First-principles data

Within MACE-MPA-0 (machine-learned potential), LuNbAl4 (F-43m) is found to have a formation energy of -0.40 eV per atom.
ZrTiAg (I4mm, #107) was studied in LDA, where its formation energy equals -0.09 eV per atom.
Within WC, Hf4GaSnN2 (P-6m2, #187) (remark: doubtful: it includes the strain energy of another functional's geometry) is found to have a formation energy of -1.17 eV per atom.
Within r²SCAN, Ag2La3In (P4/mmm, #123) is found to have a formation energy of -0.39 eV per atom.
Within vdW-DF2, Sc3RhAl3Si2 (P-62m, #189) is found to have a formation energy of -0.75 eV per atom.
Within MACE-MPA-0 (machine-learned potential), LaCu4In (F-43m, #216) is found to have a formation energy of -0.22 eV per atom.
Within SCAN, La2PTe (P4/mmm, #123) (remark: doubtful: it includes the strain energy of another functional's geometry) is found to have a formation energy of -1.74 eV per atom.
Hf2SiN (P63/mmc) was studied in RPA@r2SCAN, where its formation energy equals -1.09 eV per atom.
B3AlP2Sb2 (P3m1) was studied in r²SCAN, where its formation energy equals 0.04 eV per atom.
BaPtInSn2 (Imm2, #44) was studied in GAM, where its formation energy equals -0.39 eV per atom.
Within HSE06, NaAu3SnTe4 (P-43m, #215) (remark: doubtful: it includes the strain energy of another functional's geometry) is found to have a formation energy of -0.09 eV per atom.
Within rev-vdW-DF2, SnZnTe2 (R3m, #160) is found to have a formation energy of -0.25 eV per atom.